{"compound": "TaReS4", "space_group": "Pm", "method": "PET-OMat-S+D3(BJ) (machine-learned potential)", "lowest zone-center optical phonon frequency (negative if imaginary) [cm-1]": 127.2}